- (11-20) rhombohedral CoFe surface (#166), 5.1 Å thick film: DFT (PBE) average nearest-neighbor distance ⟨d<sub>NN</sub>⟩ 2.424 angstrom, film thickness t from the outermost nuclear positions 3.776 angstrom, shortest interatomic distance 2.406 angstrom
- (11-20) trigonal AsCd<sub>2</sub>MgP surface (#156), 8.4 Å thick film: revPBE CBM depth below vacuum 4.13 eV
- trigonal ordered Mg<sub>0.5</sub>Hg<sub>0.5</sub>Se (#156), selenium-site antimony (next to 1 Hg and 3 Mg), 12.5% Sb doping: AM05 (remark: doubtful: the moment doesn't fit the electron count, so bands are partly filled on this k-mesh) net μ<sub>spin</sub> per cell 0.579 μB, largest atomic spin magnetic moment 0.291 μB
- rhombohedral BInP<sub>2</sub> (#160), neutral indium monovacancy, 28-atom cell, chemical potentials of the pure elements: DFT (PBE) (remark: doubtful: it includes the strain energy of another functional's geometry) formation energy E<sub>f</sub> -0.89 eV